DFT results

MgZrO3 [No. 161] / PBEsol / lattice parameter a 5.282 Å / c lattice constant 14.19 Å / crystal density 4.753 g/cm^3 / average nearest-neighbor distance 2.037 Å
HfTi2N2 [No. 71], external pressure of 7.5 GPa / r2SCAN / lattice parameter a 3.082 Å / lattice parameter b 4.072 Å / c lattice constant 9.482 Å / crystal density 8.435 g/cm^3 / average nearest-neighbor distance 2.077 Å / distance from titanium to the closest atom in its first coordination shell 2.045 Å
SrCaO4 [No. 5], -1.5% isotropic strain within the (001) plane / r2SCAN / lattice parameter a 6.916 Å / lattice parameter b 3.685 Å / c lattice constant 7.301 Å / crystal density 3.865 g/cm^3 / average nearest-neighbor distance 1.813 Å / distance from strontium to the closest atom in its first coordination shell 2.486 Å
TlNiF6 [No. 148] / r2SCAN (remark: doubtful: two programs disagree under PBEsol) / lattice parameter a 5.056 Å
Mo2Ag2Cu [I4mm], +1.6% uniaxial strain along [001] / r2SCAN / lattice parameter a 2.651 Å / c lattice constant 21.79 Å / crystal density 10.22 g/cm^3 / average nearest-neighbor distance 2.651 Å / distance from copper to the closest atom in its first coordination shell 2.651 Å / longest Cu bond length in the first coordination shell 2.762 Å
BaZrO3 [No. 140] / HSE06 / lattice parameter a 5.926 Å / c lattice constant 8.387 Å / crystal density 6.236 g/cm^3 / average nearest-neighbor distance 2.259 Å [lab value: BaZrO3 (cubic, Pm-3m): density 6.26 g/cm³ (theoretical (X-ray) density)]
PbCd3S4 [No. 8], +2% isotropic strain within the (100) plane / HSE06 / lattice parameter a 15.21 Å / lattice parameter b 4.344 Å / c lattice constant 7.118 Å / crystal density 5.103 g/cm^3 / average nearest-neighbor distance 2.580 Å / distance from cadmium to the closest atom in its first coordination shell 2.529 Å
SrPdSiGe2 [No. 42] / r2SCAN / lattice parameter a 6.284 Å / lattice parameter b 6.308 Å / c lattice constant 10.04 Å / crystal density 6.132 g/cm^3 / average nearest-neighbor distance 2.641 Å / mean nearest-neighbour (NN) distance of strontium for a coordination number of 18 3.414 Å